DFT results

Crystal & Space group & System & measured & Method & Remark & Calculated VBM–CBM gap [eV] \\
\hline
TiAsTe4 & P2/m & - & - & HSE06+D3(BJ) & - & 0.00 \\
ZnGaF5 & Immm & -3% uniaxial strain along [100] & - & HSE06 hybrid DFT & - & 6.50 \\
LaZnGa & Ima2 & - & - & rev-vdW-DF2 & - & 0.00 \\
S & C2/c & - & S (native sulfur, Fddd): band gap 2.6 eV (approximate) & HSE06+D3(BJ) & - & 2.98 \\
antifluorite Mg$_{2}$C & - & ε$_{biax}$ = -0.75% in the (001) plane & - & HSE06 hybrid DFT & - & 1.40 \\
hexagonal MoSi$_{2}$ & - & uniaxial [11-20] strain of -1.5% & - & mTASK & - & 0.23 \\
SnCa$_{2}$GeO$_{6}$ & I4/m & constrained to the Ca$_{2}$TiGeO$_{6}$ lattice & - & GW (G₀W₀@PBEsol) & - & 4.89 \\
C$_{10}$H$_{18}$Br$_{2}$N$_{4}$S$_{2}$Sn & P-1 & uniaxial [010] strain of -2.4% & - & r²SCAN+D3(BJ) & doubtful: the cells may differ in a second way, such as a distortion that only some of them made, so their differences needn't come from the stated change & 3.77 \\
C$_{2}$H$_{5}$F$_{6}$N$_{2}$Bi & P2$_{1}$/c & constrained to the C$_{2}$H$_{5}$F$_{6}$N$_{2}$Sb lattice & - & PBE0 & - & 5.24 \\
Y$_{2}$CsF$_{7}$ & Cmmm & - & - & HSE06 hybrid DFT & - & 8.82 \\
TaCsAs$_{2}$O$_{8}$ & C2/m & - & - & HSE06 hybrid DFT & - & 5.05 \\
Al$_{2}$In$_{3}$As$_{2}$Sb$_{3}$ & R3m & - & - & HSE06 hybrid DFT & - & 0.33 \\
C$_{12}$H$_{12}$N$_{2}$Te$_{2}$ & P-1 & - & - & HISS & - & 2.41 \\
PdAg$_{3}$La$_{2}$ & Pmm2 & - & - & DFT (PBEsol) & - & 0.00 \\
LiH$_{2}$I & P2$_{1}$/m & - & - & revPBE0 & - & 6.67 \\
BeTe & F-43m & +6.75% shear, axes [110] and [001] & unstrained BeTe (F-43m): band gap 2.8 eV & r²SCANh & - & 2.42 \\